Calculated properties

r2SCAN run on La2NiAu3 (space group Pmm2, #25) finished: σ_abs/V for a small spherical nanoparticle in water at λ = 400–700 nm = 22 μm²/μm³, σ_abs/V for a small spherical nanoparticle in water at λ = 700–1350 nm = 6.5 μm²/μm³